{"formula": "K2Mo3ReO12", "sg": "R-3m, No. 166", "xc": "DFT-r2SCAN", "formation energy from the elements [eV per atom]": -2.10}
{"formula": "Mo3B2S9", "sg": "P-62m, No. 189", "xc": "r2SCAN+rVV10", "formation energy from the elements [eV per atom]": -0.78}
{"formula": "LiZnSiB6", "sg": "Cmce", "xc": "DFT-r2SCAN", "formation energy from the elements [eV per atom]": -0.06}
{"formula": "CdAu2SiS4", "sg": "P-4", "xc": "DFT-r2SCAN", "formation energy from the elements [eV per atom]": -0.45}
{"formula": "rock-salt MgSe", "sg": "Fm-3m", "xc": "r2SCAN+rVV10", "formation energy from the elements [eV per atom]": -1.47, "experiment": "formation enthalpy -272 kJ/mol (NaCl type (B1), 298 K)"}
{"formula": "Sn8Si4TeSe5S10", "sg": "P1", "xc": "r2SCAN+rVV10", "formation energy from the elements [eV per atom]": -0.55}
{"formula": "Cu2ZnBr4", "sg": "I-42m, No. 121", "xc": "r2SCAN+rVV10", "formation energy from the elements [eV per atom]": -0.61}
{"formula": "La2SiP2O2", "sg": "Ibam, No. 72", "xc": "DFT-r2SCAN", "formation energy from the elements [eV per atom]": -2.25}
{"formula": "Zr4Ti5As2", "sg": "Pbam, No. 55", "xc": "DFT (LDA)", "formation energy from the elements [eV per atom]": -0.55}
{"formula": "RuSb4", "sg": "P21/c, No. 14", "xc": "r2SCAN+rVV10", "formation energy from the elements [eV per atom]": -0.03}
{"formula": "Ba2Ti2NF9", "sg": "P-1, No. 2", "xc": "r2SCANh", "formation energy from the elements [eV per atom]": -3.73}
{"formula": "Cu2AuVSe4", "sg": "P-3m1, No. 164", "xc": "DFT-r2SCAN", "formation energy from the elements [eV per atom]": -0.40}
{"formula": "Sr3TlGa4Al3Ge16", "sg": "P-43n", "xc": "DFT-r2SCAN", "formation energy from the elements [eV per atom]": -0.21}
{"formula": "Ba2CaMg2As2F4", "sg": "I4/mmm, No. 139", "xc": "DFT-r2SCAN", "formation energy from the elements [eV per atom]": -2.80}
{"formula": "Mg3As2I12", "sg": "P-3, No. 147", "xc": "DFT-HSE06", "formation energy from the elements [eV per atom]": -0.74}
{"formula": "Ni3CdZn2Al12", "sg": "P4/mmm, No. 123", "xc": "DFT-PBEsol", "formation energy from the elements [eV per atom]": -0.21}
{"formula": "ScInSb2B3N3Te6", "sg": "P3", "xc": "rev-vdW-DF2", "formation energy from the elements [eV per atom]": -0.76}
{"formula": "Sc5SiSe4", "sg": "I4/m, No. 87", "xc": "DFT-r2SCAN", "formation energy from the elements [eV per atom]": -1.67}
{"formula": "Mg2PbN", "sg": "P63/mmc, No. 194", "xc": "DFT-r2SCAN", "formation energy from the elements [eV per atom]": -0.56}
{"formula": "Ta9Ir8AuGa2Si7", "sg": "I-4m2, No. 119", "xc": "DFT-r2SCAN", "formation energy from the elements [eV per atom]": -0.73}
{"formula": "Ca3YO4", "sg": "R-3m, No. 166", "xc": "DFT-r2SCAN", "formation energy from the elements [eV per atom]": -3.16}
{"formula": "Ag2BeSnTe4", "sg": "I-4, No. 82", "xc": "HSE06+D3", "formation energy from the elements [eV per atom]": -0.21}
{"formula": "HgCdGeS4", "sg": "I-4, No. 82", "xc": "r2SCAN+rVV10", "formation energy from the elements [eV per atom]": -0.46}
{"formula": "Li3VS4", "sg": "P-43m, No. 215", "xc": "r2SCAN+rVV10", "formation energy from the elements [eV per atom]": -1.23}
{"formula": "BiScCl6", "sg": "P-31c, No. 163", "xc": "DFT-r2SCAN", "formation energy from the elements [eV per atom]": -1.80}
{"formula": "Mo3Si4As4Se2S6", "sg": "Cm, No. 8", "xc": "DFT-r2SCAN", "formation energy from the elements [eV per atom]": -0.55}
{"formula": "Al2Ti2GeO9", "sg": "C2/c, No. 15", "xc": "HSEsol", "formation energy from the elements [eV per atom]": -2.93}
{"formula": "LiNbMoO6", "sg": "Pbcn, No. 60", "xc": "r2SCANh", "formation energy from the elements [eV per atom]": -2.47}
{"formula": "m-TaS3", "xc": "vdW-DF3-opt2", "formation energy from the elements [eV per atom]": -0.90}
{"formula": "Ca3Al2Si2Te2", "sg": "R-3m, No. 166", "xc": "DFT-HSE06", "formation energy from the elements [eV per atom]": -0.97}
{"formula": "ordered CsSn0.5Si1.5As3", "sg": "C2/c, No. 15", "xc": "DFT-r2SCAN", "formation energy from the elements [eV per atom]": -0.34}
{"formula": "Ti4NbCN4", "sg": "R3m, No. 160", "xc": "DFT-PBEsol", "formation energy from the elements [eV per atom]": -1.62}